Task: estimate the MACE-MPA-0 (machine-learned potential) result for BaPtAl3 (I4mm) (remark: without LO-TO splitting).
Answer: highest phonon wavenumber at q = 0 (without LO–TO splitting) 245 cm^-1

Q: What does r2SCAN give for HgMoO4 (C2/c) (+2.4% biaxial strain in the (100) plane, other dimensions held)?
A: The lowest ω_opt(Γ) (< 0 if imaginary) is 58.66 cm^-1, the orientationally averaged electronic relative permittivity εr,∞ is 4.791 and the isotropically averaged refractive index n(λ → ∞) is 2.189.

Q: What does HISS give for Mg2Sn2P3As (C2)?
A: The V/N is 25.2 A^3/atom.

Task: estimate the MACE-MPA-0 (machine-learned potential) result for CaCdHf2O6 (Imm2).
Answer: enthalpy of formation -3.11 eV per atom